## MoCo8 intermetallic (space group I4/mmm), (110)-oriented surface, 15.8 Å thick film
DFT-r2SCAN results
magnetic moment: 1.46 μB/atom

## TiCrIrZn intermetallic (space group F-43m)
DFT-PBEsol results
magnetic moment: 0.73 μB/atom